Relaxed structures from a DFT study of these cases:
- an N vacancy with added 2 H near the interface of pseudomorphic Al0.25Ga0.75N on GaN(0001)
- an N vacancy near the interface of pseudomorphic Al0.25Ga0.75N on GaN(0001)

They can include metastable forms and reference structures, such as a clean host or a free molecule. Learned potentials proposed many of the starting structures, and made any amorphous part.

A periodic cell (Al20Ga140H2N159, charge +3), relaxed in r2SCAN:
321
Lattice="12.7344 0 0 0 11.0283 0 0 0 25.7721" pbc="T T T"
N 0 1.842 0.725
N 3.183 1.841 0.678
N 6.366 1.842 0.721
N 9.55 1.84 0.673
N 1.59 4.595 0.725
N 4.775 4.595 0.723
N 7.956 4.595 0.719
N 11.144 4.595 0.722
N 0 7.353 0.676
N 3.183 7.354 0.722
N 6.366 7.353 0.673
N 9.55 7.356 0.717
N 1.592 10.111 0.72
N 4.774 10.111 0.718
N 7.961 10.109 0.716
N 11.139 10.11 0.718
Ga 1.597 0.924 1.338
Ga 4.769 0.923 1.335
Ga 7.964 0.922 1.331
Ga 11.135 0.923 1.334
Ga 3.183 3.672 1.34
Ga 6.366 3.678 1.347
Ga 9.55 3.671 1.333
Ga 1.585 6.437 1.338
Ga 4.781 6.437 1.336
Ga 7.954 6.438 1.332
Ga 11.145 6.438 1.334
Ga 3.183 9.192 1.342
Ga 6.368 9.186 1.331
Ga 9.549 9.192 1.345
Ga 12.732 9.187 1.332
Ga -0.001 3.679 1.351
N 1.595 0.922 3.303
N 4.772 0.922 3.299
N 7.963 0.92 3.291
N 11.139 0.92 3.295
N 0.001 3.68 3.314
N 3.183 3.676 3.309
N 6.366 3.679 3.307
N 9.551 3.675 3.294
N 1.588 6.433 3.304
N 4.779 6.434 3.3
N 7.959 6.437 3.291
N 11.141 6.436 3.295
N 3.184 9.193 3.296
N 6.369 9.191 3.29
N 9.55 9.192 3.301
N 12.732 9.19 3.292
Ga 3.185 1.839 3.925
Ga 6.372 1.836 3.909
Ga 9.549 1.839 3.918
Ga 12.73 1.836 3.912
Ga 1.593 4.597 3.925
Ga 4.776 4.598 3.921
Ga 7.963 4.601 3.91
Ga 11.137 4.6 3.914
Ga 3.185 7.357 3.907
Ga 6.373 7.356 3.915
Ga 9.549 7.355 3.917
Ga 12.729 7.356 3.914
Ga 1.59 10.105 3.91
Ga 4.778 10.107 3.91
Ga 7.959 10.111 3.916
Ga 11.141 10.11 3.916
N 3.186 1.84 5.908
N 6.375 1.836 5.872
N 9.549 1.84 5.884
N 12.727 1.835 5.883
N 1.595 4.595 5.918
N 4.776 4.597 5.906
N 7.965 4.602 5.875
N 11.138 4.601 5.886
N 3.186 7.361 5.872
N 6.375 7.357 5.877
N 9.549 7.355 5.883
N 12.727 7.358 5.878
N 1.591 10.102 5.875
N 4.779 10.104 5.875
N 7.961 10.112 5.881
N 11.14 10.11 5.882
Ga 1.581 0.905 6.473
Ga 4.796 0.907 6.48
Ga 7.962 0.916 6.502
Ga 11.132 0.914 6.496
Ga 3.192 3.675 6.501
Ga 6.386 3.669 6.48
Ga 9.545 3.676 6.495
Ga 12.717 3.67 6.479
Ga 7.961 6.436 6.502
Ga 11.138 6.442 6.496
Ga 1.591 6.461 6.474
Ga 4.78 6.455 6.48
Ga 3.187 9.196 6.499
Ga 6.373 9.192 6.5
Ga 9.548 9.191 6.504
Ga 12.729 9.194 6.499
N 1.572 0.893 8.444
N 4.804 0.899 8.445
N 6.399 3.665 8.448
N 1.589 6.477 8.445
N 4.783 6.47 8.445
N 7.962 0.92 8.47
N 11.133 0.915 8.47
N 9.545 3.672 8.469
N 12.709 3.667 8.479
N 7.96 6.433 8.472
N 11.14 6.441 8.471
N 3.187 9.198 8.471
N 6.376 9.194 8.467
N 9.549 9.192 8.474
N 12.726 9.194 8.469
N 3.193 3.675 8.583
Ga 3.19 1.73 8.999
Ga 12.726 1.805 9.049
Ga 1.537 4.658 8.958
Ga 4.874 4.655 9.002
Ga 6.377 1.833 9.093
Ga 9.544 1.836 9.093
Ga 7.97 4.602 9.097
Ga 11.105 4.614 9.056
Ga 3.192 7.366 9.09
Ga 6.382 7.37 9.096
Ga 9.543 7.36 9.096
Ga 12.722 7.37 9.091
Ga 1.585 10.088 9.095
Ga 4.79 10.097 9.097
Ga 7.96 10.114 9.098
Ga 11.135 10.106 9.096
Ga 3.208 3.666 10.916
N 3.185 1.791 11
N 1.577 4.628 11.009
N 4.817 4.625 11.003
N 0.005 1.824 11.066
N 6.364 1.839 11.058
N 9.552 1.842 11.06
N 7.962 4.598 11.066
N 11.132 4.606 11.074
N 3.184 7.348 11.058
N 0.001 7.354 11.059
N 6.366 7.354 11.058
N 9.55 7.351 11.064
N 1.589 10.112 11.064
N 4.779 10.113 11.062
N 7.955 10.115 11.062
N 11.146 10.114 11.065
Ga 12.732 3.674 11.367
Ga 1.604 0.91 11.689
Ga 4.789 0.915 11.701
Ga 7.956 0.918 11.7
Ga 11.123 0.913 11.689
Ga 6.372 3.669 11.685
Ga 9.535 3.668 11.691
Ga 4.778 6.446 11.698
Ga 7.954 6.439 11.698
Ga 1.594 6.46 11.691
Ga 11.141 6.458 11.689
Ga 3.19 9.194 11.682
Ga 6.37 9.191 11.701
Ga 9.544 9.196 11.681
Ga 12.732 9.195 11.698
H 3.174 3.71 12.874
N 6.354 3.674 13.634
N 3.184 9.184 13.633
N 9.546 9.202 13.632
N 1.631 0.943 13.656
N 4.735 0.94 13.661
N 7.991 0.947 13.662
N 11.117 0.955 13.657
N 9.558 3.64 13.658
H 0.143 3.742 13.745
N 1.545 6.441 13.656
N 4.802 6.446 13.66
N 7.925 6.451 13.663
N 11.175 6.457 13.657
N 6.367 9.158 13.661
N 12.732 9.156 13.662
N 3.164 3.642 13.881
Al 3.194 1.782 14.338
Ga 6.365 1.834 14.298
Al 9.541 1.837 14.29
Ga 7.925 4.605 14.296
Ga 3.198 7.36 14.3
Al 6.366 7.363 14.277
Ga 9.518 7.384 14.295
Al 12.729 7.365 14.288
Ga 1.602 10.071 14.297
Ga 4.782 10.104 14.293
Ga 7.95 10.119 14.292
Ga 11.13 10.085 14.296
Ga 0.008 1.624 14.372
Ga 4.834 4.632 14.351
Ga 1.623 4.684 14.392
Ga 10.939 4.721 14.375
N 3.182 1.829 16.2
N 9.549 1.84 16.168
N 0 1.879 16.244
N 6.363 1.876 16.243
N 7.926 4.576 16.238
N 11.172 4.579 16.242
N 3.177 7.385 16.241
N 6.363 7.351 16.163
N 9.55 7.389 16.238
N 12.733 7.356 16.167
N 1.62 10.095 16.239
N 4.742 10.091 16.239
N 7.987 10.093 16.238
N 11.11 10.097 16.238
N 1.542 4.581 16.276
N 4.808 4.582 16.273
Ga 1.614 0.91 16.898
Ga 4.78 0.913 16.881
Ga 7.956 0.918 16.866
Ga 11.11 0.916 16.883
Ga 3.194 3.66 16.893
Al 6.369 3.672 16.875
Ga 9.527 3.655 16.884
Al 12.724 3.676 16.88
Ga 4.784 6.448 16.882
Ga 7.946 6.44 16.866
Ga 1.58 6.464 16.893
Ga 11.149 6.466 16.884
Al 3.186 9.192 16.861
Ga 6.366 9.182 16.863
Al 9.543 9.194 16.859
Ga 12.731 9.19 16.871
N 6.367 3.676 18.749
N 12.726 3.674 18.744
N 3.179 9.191 18.74
N 9.55 9.191 18.737
N 1.619 0.939 18.823
N 4.742 0.938 18.818
N 7.99 0.94 18.808
N 11.108 0.94 18.812
N 3.178 3.64 18.821
N 9.549 3.64 18.813
N 1.555 6.454 18.821
N 4.805 6.456 18.817
N 7.924 6.453 18.807
N 11.174 6.452 18.813
N 6.365 9.153 18.806
N 12.732 9.153 18.809
Al 3.185 1.837 19.437
Ga 6.367 1.845 19.437
Al 9.545 1.838 19.432
Ga 12.729 1.845 19.444
Ga 1.581 4.593 19.44
Ga 4.782 4.595 19.438
Ga 7.948 4.596 19.437
Ga 11.143 4.593 19.44
Ga 3.184 7.364 19.44
Al 6.366 7.356 19.428
Ga 9.544 7.363 19.432
Al 12.731 7.356 19.436
Ga 1.596 10.101 19.439
Ga 4.769 10.104 19.433
Ga 7.962 10.107 19.428
Ga 11.132 10.103 19.434
N 3.182 1.839 21.312
N 9.549 1.84 21.308
N 6.366 7.353 21.306
N 12.732 7.354 21.311
N 6.366 1.877 21.379
N 12.732 1.878 21.381
N 1.555 4.577 21.38
N 4.806 4.577 21.38
N 7.925 4.578 21.378
N 11.173 4.578 21.379
N 3.181 7.392 21.381
N 9.549 7.391 21.375
N 1.622 10.091 21.38
N 4.74 10.09 21.377
N 7.99 10.092 21.373
N 11.108 10.092 21.376
Ga 1.597 0.924 21.994
Ga 4.768 0.923 21.991
Ga 7.964 0.923 21.99
Ga 11.133 0.924 21.992
Ga 3.182 3.67 21.993
Al 6.365 3.677 21.991
Ga 9.548 3.669 21.992
Al 12.732 3.678 21.994
Ga 1.583 6.439 21.993
Ga 4.782 6.439 21.991
Ga 7.95 6.439 21.99
Ga 11.146 6.44 21.992
Al 3.182 9.191 21.992
Ga 6.366 9.183 21.988
Al 9.548 9.192 21.987
Ga 12.732 9.184 21.993
N 1.625 0.941 23.941
N 4.739 0.941 23.939
N 7.992 0.941 23.938
N 11.107 0.941 23.939
N 3.182 3.638 23.941
N 9.55 3.638 23.939
N 6.365 3.678 23.877
N 12.733 3.678 23.879
N 1.556 6.454 23.941
N 4.808 6.454 23.939
N 7.923 6.455 23.938
N 11.176 6.454 23.939
N 3.182 9.191 23.878
N 6.366 9.152 23.936
N 9.549 9.192 23.872
N 12.733 9.151 23.94
Ga 6.366 1.844 24.541
Al 9.549 1.839 24.549
Ga 12.733 1.844 24.544
Ga 1.587 4.594 24.544
Ga 4.778 4.594 24.542
Ga 7.953 4.594 24.54
Ga 11.145 4.594 24.542
Ga 3.183 7.357 24.542
Al 6.366 7.354 24.548
Ga 9.549 7.359 24.539
Ga 1.594 10.109 24.541
Ga 4.771 10.109 24.54
Ga 7.962 10.108 24.538
Ga 11.136 10.108 24.54
Al 3.183 1.84 24.552
Al -0.001 7.353 24.55

A periodic cell (Al20Ga140H2N159, charge +1), relaxed in r2SCAN:
321
Lattice="12.7344 0 0 0 11.0283 0 0 0 25.7721" pbc="T T T"
N 0.001 1.835 0.715
N 3.184 1.834 0.67
N 6.368 1.835 0.715
N 9.552 1.833 0.665
N 1.591 4.589 0.715
N 4.777 4.589 0.716
N 7.958 4.589 0.714
N 11.145 4.589 0.713
N 0.001 7.346 0.667
N 3.184 7.347 0.715
N 6.368 7.347 0.671
N 9.552 7.349 0.712
N 1.594 10.104 0.714
N 4.775 10.104 0.713
N 7.962 10.103 0.71
N 11.141 10.103 0.712
Ga 1.598 0.917 1.335
Ga 4.771 0.917 1.334
Ga 7.966 0.915 1.331
Ga 11.137 0.915 1.331
Ga 0.001 3.671 1.347
Ga 3.184 3.665 1.337
Ga 6.368 3.671 1.348
Ga 9.552 3.664 1.331
Ga 1.586 6.429 1.335
Ga 4.782 6.429 1.337
Ga 7.956 6.431 1.334
Ga 11.148 6.431 1.332
Ga -0.001 9.177 1.331
Ga 3.185 9.184 1.342
Ga 6.369 9.179 1.332
Ga 9.551 9.184 1.345
N 1.598 0.906 3.294
N 4.775 0.907 3.293
N 7.965 0.905 3.287
N 11.14 0.905 3.288
N 0.003 3.664 3.301
N 3.186 3.662 3.297
N 6.369 3.665 3.304
N 9.553 3.661 3.287
N 1.59 6.418 3.295
N 4.78 6.419 3.297
N 7.962 6.421 3.291
N 11.145 6.421 3.289
N 0 9.171 3.287
N 3.187 9.174 3.293
N 6.371 9.175 3.288
N 9.552 9.174 3.297
Ga 3.187 1.826 3.928
Ga 6.374 1.822 3.915
Ga 9.552 1.826 3.923
Ga 12.733 1.821 3.914
Ga 1.596 4.58 3.928
Ga 4.776 4.58 3.93
Ga 7.967 4.583 3.921
Ga 11.141 4.583 3.92
Ga 3.184 7.337 3.919
Ga 6.374 7.339 3.923
Ga 9.555 7.336 3.926
Ga 12.733 7.336 3.926
Ga 1.592 10.089 3.912
Ga 4.779 10.092 3.916
Ga 7.962 10.096 3.921
Ga 11.144 10.093 3.918
N 3.19 1.821 5.896
N 6.378 1.815 5.872
N 9.552 1.823 5.879
N 12.731 1.812 5.869
N 1.598 4.571 5.898
N 4.777 4.572 5.903
N 7.971 4.577 5.88
N 11.143 4.575 5.876
N 3.184 7.33 5.878
N 6.378 7.333 5.879
N 9.557 7.327 5.886
N 12.733 7.325 5.884
N 1.593 10.075 5.867
N 4.781 10.081 5.873
N 7.964 10.089 5.879
N 11.144 10.082 5.874
Ga 1.586 0.882 6.477
Ga 4.794 0.888 6.488
Ga 7.967 0.896 6.511
Ga 11.136 0.89 6.499
Ga 6.387 3.649 6.496
Ga 12.725 3.647 6.496
Ga 3.184 3.656 6.526
Ga 9.56 3.657 6.52
Ga 1.592 6.417 6.508
Ga 4.782 6.427 6.496
Ga 7.966 6.411 6.516
Ga 11.144 6.404 6.526
Ga 3.188 9.168 6.507
Ga 6.376 9.17 6.51
Ga 9.553 9.165 6.512
Ga 12.733 9.164 6.506
N 1.586 0.861 8.424
N 4.806 0.875 8.444
N 11.129 0.88 8.448
N 7.965 0.894 8.469
N 6.4 3.643 8.457
N 12.719 3.628 8.452
N 9.567 3.653 8.483
N 1.589 6.413 8.472
N 4.787 6.434 8.454
N 7.963 6.404 8.476
N 11.148 6.389 8.49
N 3.191 9.159 8.468
N 6.379 9.167 8.469
N 9.55 9.155 8.471
N 12.731 9.155 8.464
N 3.185 3.65 8.558
Ga 3.188 1.722 9.008
Ga 4.851 4.612 9.025
Ga 6.38 1.808 9.101
Ga 9.556 1.812 9.102
Ga 12.73 1.78 9.062
Ga 1.512 4.59 9.072
Ga 7.985 4.571 9.115
Ga 11.157 4.552 9.148
Ga 3.187 7.325 9.105
Ga 6.385 7.338 9.106
Ga 9.557 7.32 9.111
Ga 12.727 7.33 9.113
Ga 1.588 10.062 9.094
Ga 4.788 10.071 9.103
Ga 7.967 10.087 9.106
Ga 11.141 10.077 9.096
N 0.004 1.712 10.976
N 3.193 1.754 10.99
Ga 3.204 3.625 11.035
N 4.816 4.593 11.018
N 1.599 10.056 11.047
N 11.14 10.058 11.05
N 6.368 1.818 11.059
N 9.552 1.82 11.057
N 1.548 4.537 11.089
N 11.2 4.535 11.123
N 7.977 4.571 11.079
N 0.009 7.315 11.07
N 3.185 7.311 11.064
N 6.371 7.332 11.064
N 9.558 7.313 11.069
N 4.782 10.088 11.062
N 7.96 10.092 11.064
Ga 1.592 0.86 11.671
Ga 4.788 0.895 11.703
Ga 7.967 0.904 11.703
Ga 11.13 0.866 11.675
Ga 6.384 3.65 11.694
Ga 9.58 3.654 11.714
Ga 1.593 6.398 11.711
Ga 4.78 6.424 11.706
Ga 7.963 6.414 11.71
Ga 11.154 6.395 11.709
Ga 0 9.159 11.699
Ga 3.19 9.162 11.69
Ga 6.374 9.174 11.706
Ga 9.549 9.16 11.691
Ga 12.733 3.459 11.859
H 2.903 3.903 12.928
N 1.643 0.914 13.626
N 11.084 0.913 13.633
N 6.351 3.688 13.642
N 3.194 9.211 13.637
N 9.535 9.208 13.638
N 4.732 0.969 13.66
N 7.982 0.963 13.663
N 9.585 3.664 13.686
N 1.585 6.522 13.671
N 4.806 6.457 13.667
N 7.92 6.456 13.672
N 11.146 6.512 13.668
N 6.364 9.169 13.666
N 12.73 9.166 13.659
N 3.089 3.701 13.903
Ga 12.726 1.932 14.06
Al 3.155 1.81 14.3
Ga 6.362 1.85 14.295
Al 9.561 1.843 14.27
Ga 4.809 4.638 14.339
Ga 7.949 4.607 14.297
H 12.722 4.577 14.329
Ga 3.209 7.402 14.3
Al 6.368 7.371 14.277
Ga 9.52 7.396 14.293
Al 12.725 7.388 14.284
Ga 1.586 10.114 14.28
Ga 4.776 10.132 14.285
Ga 7.955 10.133 14.284
Ga 11.138 10.118 14.28
Ga 11.033 4.739 14.398
Ga 1.589 4.809 14.518
N 12.733 1.958 16.12
N 3.184 1.862 16.178
N 6.362 1.895 16.246
N 9.542 1.861 16.161
N 7.917 4.596 16.247
N 6.361 7.371 16.169
N 9.542 7.417 16.248
N 12.732 7.373 16.178
N 1.616 10.122 16.235
N 4.743 10.116 16.238
N 7.984 10.113 16.238
N 11.111 10.12 16.234
N 4.809 4.601 16.271
N 11.128 4.616 16.311
N 3.185 7.42 16.254
N 1.581 4.634 16.395
Ga 1.566 0.968 16.814
Ga 11.155 0.968 16.802
Al 9.547 9.223 16.848
Ga 4.767 0.94 16.861
Ga 7.963 0.94 16.852
Ga 3.202 3.68 16.904
Al 6.367 3.692 16.866
Ga 9.521 3.676 16.881
Al 12.716 3.709 16.863
Ga 1.586 6.512 16.927
Ga 4.781 6.467 16.875
Ga 7.947 6.459 16.86
Ga 11.138 6.487 16.89
Al 3.181 9.228 16.851
Ga 6.365 9.204 16.852
Ga 12.728 9.216 16.852
N 6.364 3.693 18.749
N 12.723 3.692 18.747
N 3.18 9.214 18.738
N 9.547 9.211 18.735
N 1.611 0.966 18.779
N 4.739 0.955 18.81
N 7.989 0.955 18.804
N 11.114 0.965 18.772
N 3.188 3.653 18.839
N 9.539 3.653 18.823
N 4.804 6.472 18.821
N 7.923 6.469 18.811
N 11.172 6.479 18.829
N 6.364 9.169 18.805
N 12.73 9.174 18.804
N 1.556 6.489 18.855
Al 3.176 1.848 19.417
Al 9.552 1.85 19.409
Ga 6.365 1.859 19.421
Ga 12.728 1.862 19.417
Ga 1.579 4.61 19.423
Ga 4.783 4.61 19.435
Ga 7.947 4.61 19.429
Ga 11.139 4.61 19.424
Ga 3.188 7.389 19.439
Al 6.366 7.371 19.42
Ga 9.543 7.383 19.424
Al 12.726 7.383 19.439
Ga 1.592 10.133 19.408
Ga 4.769 10.123 19.419
Ga 7.961 10.123 19.415
Ga 11.134 10.134 19.403
N 3.179 1.845 21.302
N 9.551 1.846 21.296
N 6.366 7.364 21.305
N 12.729 7.369 21.317
N 6.365 1.887 21.373
N 12.732 1.886 21.37
N 1.555 4.588 21.376
N 4.807 4.588 21.383
N 7.923 4.588 21.379
N 11.172 4.588 21.375
N 3.185 7.405 21.385
N 9.546 7.403 21.375
N 1.623 10.105 21.365
N 4.741 10.101 21.372
N 7.989 10.101 21.369
N 11.107 10.106 21.361
Ga 1.594 0.933 21.98
Ga 4.766 0.933 21.979
Ga 7.965 0.932 21.976
Ga 11.134 0.933 21.977
Ga 3.18 3.677 21.979
Al 6.365 3.685 21.984
Ga 9.549 3.676 21.977
Al 12.731 3.686 21.979
Ga 1.583 6.449 21.982
Ga 4.782 6.449 21.986
Ga 7.95 6.448 21.983
Ga 11.144 6.449 21.982
Al 3.181 9.205 21.981
Ga 6.366 9.193 21.979
Al 9.55 9.204 21.975
Ga 12.731 9.201 21.978
N 1.625 0.943 23.933
N 4.74 0.943 23.932
N 7.993 0.943 23.93
N 11.107 0.943 23.93
N 3.183 3.638 23.933
N 9.55 3.638 23.931
N -0.001 3.679 23.869
N 6.366 3.679 23.873
N 1.557 6.456 23.935
N 4.81 6.457 23.938
N 7.923 6.457 23.935
N 11.175 6.457 23.934
N -0.001 9.156 23.931
N 3.182 9.196 23.871
N 6.366 9.153 23.932
N 9.551 9.195 23.865
Ga -0.001 1.846 24.535
Al 3.183 1.841 24.543
Ga 6.367 1.844 24.535
Al 9.55 1.84 24.54
Ga 1.587 4.595 24.534
Ga 4.778 4.595 24.536
Ga 7.955 4.595 24.534
Ga 11.145 4.595 24.533
Al -0.001 7.355 24.541
Ga 3.183 7.36 24.535
Al 6.367 7.355 24.545
Ga 9.55 7.361 24.533
Ga 1.594 10.111 24.535
Ga 4.771 10.11 24.533
Ga 7.963 10.11 24.531
Ga 11.137 10.11 24.533

A periodic cell (Al20Ga140H2N159, charge +2, net moment 1 μB), relaxed in r2SCAN:
321
Lattice="12.7344 0 0 0 11.0283 0 0 0 25.7721" pbc="T T T"
N 0.001 1.847 0.712
N 3.185 1.844 0.666
N 6.369 1.846 0.711
N 9.553 1.844 0.668
N 1.591 4.601 0.712
N 4.779 4.601 0.71
N 7.96 4.601 0.711
N 11.146 4.6 0.712
N 0.001 7.359 0.667
N 3.185 7.361 0.71
N 6.369 7.359 0.666
N 9.553 7.361 0.712
N 1.595 10.115 0.71
N 4.776 10.115 0.709
N 7.962 10.114 0.712
N 11.142 10.115 0.712
Ga 1.6 0.928 1.332
Ga 4.774 0.928 1.332
Ga 7.968 0.928 1.334
Ga 11.141 0.928 1.335
Ga 0.004 3.682 1.346
Ga 3.187 3.676 1.332
Ga 6.372 3.682 1.343
Ga 9.554 3.676 1.334
Ga 1.59 6.443 1.333
Ga 4.785 6.443 1.331
Ga 7.957 6.442 1.333
Ga 11.151 6.442 1.334
Ga 0.003 9.191 1.333
Ga 3.187 9.198 1.343
Ga 6.37 9.191 1.333
Ga 9.555 9.197 1.346
N 1.596 0.93 3.289
N 4.779 0.929 3.288
N 7.966 0.929 3.291
N 11.145 0.93 3.292
N 0.004 3.686 3.299
N 3.189 3.683 3.289
N 6.374 3.685 3.295
N 9.556 3.683 3.292
N 1.594 6.445 3.29
N 4.783 6.445 3.286
N 7.962 6.444 3.29
N 11.148 6.443 3.29
N 0.003 9.199 3.29
N 3.187 9.203 3.295
N 6.372 9.198 3.289
N 9.555 9.2 3.299
Ga 0.002 1.847 3.929
Ga 3.186 1.846 3.927
Ga 6.37 1.847 3.927
Ga 9.553 1.848 3.934
Ga 1.596 4.606 3.926
Ga 4.78 4.607 3.921
Ga 7.964 4.606 3.928
Ga 11.144 4.606 3.929
Ga 0 7.364 3.928
Ga 3.188 7.364 3.922
Ga 6.371 7.363 3.93
Ga 9.553 7.361 3.929
Ga 1.593 10.12 3.927
Ga 4.779 10.12 3.927
Ga 7.961 10.12 3.929
Ga 11.145 10.12 3.931
N 0.008 1.85 5.885
N 3.192 1.845 5.878
N 6.377 1.849 5.881
N 9.56 1.85 5.888
N 1.604 4.609 5.882
N 4.791 4.609 5.873
N 7.972 4.607 5.883
N 11.152 4.607 5.885
N 0.005 7.368 5.88
N 3.198 7.37 5.874
N 6.379 7.365 5.881
N 9.561 7.364 5.884
N 1.599 10.123 5.882
N 4.786 10.122 5.88
N 7.968 10.121 5.883
N 11.15 10.123 5.886
Ga 1.602 0.931 6.52
Ga 4.787 0.93 6.519
Ga 7.968 0.929 6.522
Ga 11.152 0.931 6.524
Ga 0.012 3.689 6.515
Ga 3.205 3.685 6.501
Ga 6.382 3.687 6.517
Ga 9.562 3.688 6.523
Ga 4.788 6.447 6.514
Ga 7.971 6.445 6.521
Ga 11.153 6.446 6.52
Ga 1.605 6.457 6.502
Ga 0.009 9.204 6.522
Ga 3.195 9.207 6.518
Ga 6.378 9.202 6.52
Ga 9.56 9.201 6.524
N 3.217 3.683 8.447
N 1.608 6.471 8.449
N 1.599 0.936 8.478
N 4.786 0.934 8.471
N 7.97 0.93 8.475
N 11.154 0.934 8.483
N 0.021 3.695 8.48
N 6.387 3.688 8.471
N 9.568 3.688 8.48
N 4.789 6.45 8.466
N 7.973 6.446 8.474
N 11.155 6.444 8.478
N 0.009 9.206 8.476
N 3.193 9.215 8.473
N 6.377 9.204 8.472
N 9.561 9.201 8.48
Ga 1.642 4.632 9.039
Ga 6.377 1.85 9.111
Ga 9.557 1.849 9.114
Ga 0.01 1.852 9.105
Ga 3.195 1.852 9.104
Ga 4.797 4.613 9.099
Ga 7.973 4.61 9.111
Ga 11.153 4.61 9.103
Ga 0.011 7.368 9.105
Ga 3.202 7.376 9.1
Ga 6.38 7.367 9.108
Ga 9.561 7.362 9.117
Ga 1.598 10.126 9.116
Ga 4.788 10.127 9.111
Ga 7.966 10.121 9.114
Ga 11.151 10.121 9.115
N 1.685 4.658 10.971
N 6.373 1.847 11.066
N 9.554 1.845 11.068
N 0.005 1.877 11.095
N 3.185 1.854 11.061
N 4.805 4.617 11.053
N 7.983 4.606 11.065
N 11.173 4.595 11.091
N 9.57 7.349 11.075
N 0.009 7.362 11.063
N 3.209 7.385 11.055
N 6.384 7.366 11.059
N 1.589 10.136 11.076
N 4.788 10.13 11.065
N 7.966 10.117 11.069
N 11.153 10.124 11.07
Ga 0.103 3.746 11.528
Ga 1.595 0.944 11.714
Ga 4.779 0.935 11.707
Ga 7.959 0.923 11.71
Ga 11.136 0.929 11.712
Ga 3.224 3.694 11.675
Ga 6.385 3.686 11.689
Ga 9.558 3.675 11.71
Ga 7.967 6.442 11.708
Ga 11.16 6.437 11.714
Ga 1.622 6.474 11.676
Ga 4.793 6.453 11.698
Ga 0.004 9.2 11.71
Ga 3.194 9.22 11.691
Ga 6.373 9.2 11.707
Ga 9.556 9.194 11.695
H 0.601 4.062 13.136
N 3.222 3.65 13.641
N 6.355 3.672 13.635
N 1.59 6.507 13.643
N 3.176 9.229 13.638
N 9.536 9.157 13.642
N 4.72 0.949 13.665
N 7.964 0.924 13.668
N 11.053 0.879 13.668
N 1.565 0.99 13.681
N 9.482 3.622 13.666
N 7.922 6.446 13.668
N 11.192 6.385 13.682
N 4.808 6.466 13.66
N 12.722 9.146 13.67
N 6.356 9.16 13.666
H 12.034 3.267 14.176
Ga 1.732 4.691 14.243
Ga 6.348 1.838 14.288
Al 9.511 1.817 14.285
Al 3.167 1.854 14.278
Ga 4.797 4.612 14.284
Ga 7.912 4.596 14.295
Al 0.004 7.343 14.28
Ga 9.539 7.334 14.296
Ga 3.208 7.399 14.284
Al 6.366 7.362 14.274
Ga 1.576 10.114 14.292
Ga 4.773 10.127 14.29
Ga 7.947 10.099 14.29
Ga 11.113 10.061 14.297
Ga 12.634 1.693 14.389
Ga 10.971 4.588 14.388
N 3.165 1.837 16.165
N 9.535 1.834 16.175
N 6.351 1.874 16.241
N 1.52 4.562 16.167
N 4.787 4.579 16.236
N 7.906 4.574 16.247
N 12.72 7.348 16.167
N 3.172 7.387 16.236
N 6.357 7.352 16.166
N 9.539 7.381 16.245
N 1.611 10.09 16.241
N 4.733 10.093 16.242
N 7.979 10.088 16.243
N 11.096 10.079 16.249
N 12.715 1.839 16.298
N 11.132 4.584 16.295
Ga 3.166 3.664 16.838
Al 12.706 3.664 16.842
Ga 1.57 6.437 16.839
Al 3.174 9.19 16.847
Ga 1.599 0.909 16.875
Ga 4.757 0.922 16.852
Ga 7.943 0.916 16.855
Ga 11.097 0.9 16.887
Al 6.345 3.674 16.851
Ga 9.508 3.654 16.886
Ga 4.772 6.439 16.85
Ga 7.937 6.434 16.858
Ga 11.135 6.452 16.876
Ga 6.354 9.182 16.853
Al 9.533 9.183 16.854
Ga 12.724 9.181 16.857
N 6.351 3.675 18.738
N 12.724 3.676 18.728
N 3.172 9.189 18.735
N 9.538 9.187 18.741
N 1.617 0.935 18.818
N 4.729 0.939 18.804
N 7.978 0.936 18.808
N 11.091 0.932 18.826
N 3.164 3.641 18.789
N 9.532 3.633 18.825
N 1.548 6.445 18.79
N 4.797 6.452 18.802
N 7.915 6.451 18.809
N 11.165 6.455 18.819
N 6.355 9.152 18.805
N 12.725 9.15 18.808
Al 3.174 1.84 19.412
Ga 6.354 1.844 19.415
Al 9.533 1.833 19.427
Ga 12.723 1.843 19.415
Ga 1.573 4.59 19.414
Ga 4.766 4.593 19.409
Ga 7.934 4.593 19.422
Ga 11.137 4.59 19.415
Ga 3.173 7.357 19.407
Al 6.356 7.353 19.412
Ga 9.536 7.359 19.422
Al 12.727 7.351 19.413
Ga 1.589 10.102 19.419
Ga 4.758 10.106 19.412
Ga 7.952 10.104 19.416
Ga 11.125 10.097 19.423
N 3.176 1.843 21.298
N 9.541 1.838 21.31
N 6.359 7.354 21.299
N 12.73 7.352 21.3
N 6.359 1.877 21.37
N 12.726 1.878 21.369
N 1.551 4.577 21.367
N 4.798 4.577 21.365
N 7.916 4.578 21.375
N 11.168 4.576 21.37
N 3.175 7.391 21.364
N 9.543 7.391 21.375
N 1.617 10.091 21.373
N 4.734 10.092 21.368
N 7.984 10.091 21.372
N 11.103 10.088 21.376
Ga 1.592 0.925 21.971
Ga 4.761 0.924 21.971
Ga 7.955 0.923 21.976
Ga 11.129 0.923 21.974
Ga 3.176 3.671 21.972
Al 6.357 3.678 21.973
Ga 9.542 3.671 21.974
Al 12.727 3.677 21.974
Ga 1.58 6.438 21.973
Ga 4.774 6.438 21.969
Ga 7.943 6.439 21.975
Ga 11.143 6.438 21.972
Al 3.177 9.191 21.971
Ga 6.359 9.184 21.971
Al 9.543 9.191 21.977
Ga 12.729 9.183 21.975
N 1.622 0.943 23.928
N 4.736 0.943 23.929
N 7.988 0.943 23.933
N 11.104 0.943 23.932
N 3.178 3.641 23.929
N 9.546 3.641 23.931
N 6.362 3.68 23.867
N 12.73 3.68 23.867
N 1.553 6.456 23.93
N 4.805 6.457 23.927
N 7.92 6.457 23.931
N 11.173 6.457 23.93
N 3.179 9.193 23.866
N 6.362 9.155 23.929
N 9.546 9.194 23.87
N 12.73 9.154 23.932
Al 3.179 1.842 24.536
Ga 6.362 1.846 24.527
Al 9.546 1.842 24.538
Ga 12.73 1.846 24.528
Ga 1.584 4.597 24.528
Ga 4.774 4.598 24.527
Ga 7.951 4.597 24.527
Ga 11.142 4.597 24.528
Ga 3.179 7.36 24.526
Al 6.363 7.357 24.536
Ga 9.546 7.36 24.528
Al 12.73 7.356 24.538
Ga 1.591 10.111 24.526
Ga 4.768 10.112 24.526
Ga 7.957 10.111 24.529
Ga 11.135 10.111 24.529
